First-principles data

Crystal & Symmetry & System & Functional & Remark & Result \\
\hline
Mg2MnSe3 & Imm2 & - & r²SCAN+rVV10 and HSE06 & signs depend on the cell's orientation & piezoelectric strain coefficient (d15) -9.2 pC/N; piezoelectric strain coefficient (d24) 8.9 pC/N; piezoelectric strain coefficient (d31) -4.0 pC/N; piezoelectric strain coefficient (d32) 4.5 pC/N; piezoelectric strain coefficient (d33) -0.4 pC/N \\
Mn$_{3}$PtO$_{8}$ & #166 & T = 300 K & r²SCAN+U+rVV10 & - & median free path (heat carriers) 150 nm; median speed (heat carriers) 4.1 km/s; median lifetime (heat carriers) 30 ps \\
alpha-SnWO$_{4}$ & - & conduction electrons & r²SCAN + SOC & - & Seebeck coefficient at 600 K (doping 1e+18 per cm³) -687 μV/K; Seebeck coefficient at 600 K (doping 1e+19 per cm³) -489 μV/K; Seebeck coefficient at 600 K (doping 1e+20 per cm³) -292 μV/K; Seebeck coefficient at 600 K (doping 1e+21 per cm³) -108 μV/K \\
Sr3Gd4O9 & R3 & - & r²SCAN and HSE06 & signs depend on the cell's orientation & piezoelectric stress coefficient (e11) 0.09 C/m²; piezoelectric stress coefficient (e14) 0.09 C/m²; piezoelectric stress coefficient (e15) -0.23 C/m²; piezoelectric stress coefficient (e22) -0.04 C/m²; piezoelectric stress coefficient (e31) 0.08 C/m²; piezoelectric stress coefficient (e33) -0.65 C/m² \\
Ni$_{2}$GaSe$_{2}$S & #9 & - & DFT (r2SCAN) & - & mean phonon frequency (Ni) 159 cm-1; mean phonon frequency (Ga) 175 cm-1; mean phonon frequency (Se) 164 cm-1; mean phonon frequency (S) 286 cm-1 \\
SrGe$_{2}$O$_{5}$ & #15 & conduction electrons & HSE06 + SOC & - & Seebeck coefficient at 300 K (doping 1e+18 per cm³) -358 μV/K; Seebeck coefficient at 300 K (doping 1e+19 per cm³) -172 μV/K; Seebeck coefficient at 300 K (doping 1e+20 per cm³) -49 μV/K \\
15R-ZnS & - & - & DFT (r2SCAN) & signs depend on the cell's orientation & ions' part of the Pockels coefficient (r33) -0.46 pm/V; ions' part of the Pockels coefficient (r13) 0.29 pm/V; ions' part of the Pockels coefficient (r51) 0.28 pm/V; ions' part of the Pockels coefficient (r22) -0.07 pm/V \\
Cu$_{2}$ScGaO$_{4}$ & #164 & p-type transport & r²SCAN + SOC & The undoped crystal's own electrons and holes change the coefficient by 10 μV/K or more up to 10¹⁸ per cm³ at 900 K, and the second set's often at heavier doping and lower temperature too. Those values hang on the gap, and on giving electrons and holes the same relaxation time. r2SCAN usually makes a gap too narrow. HSE06 gives these bands a gap of 2.50 eV & Seebeck coefficient at 900 K (doping 1e+18 per cm³) 847 μV/K; Seebeck coefficient at 900 K (doping 1e+19 per cm³) 685 μV/K; Seebeck coefficient at 900 K (doping 1e+20 per cm³) 486 μV/K; Seebeck coefficient at 900 K (doping 1e+21 per cm³) 287 μV/K \\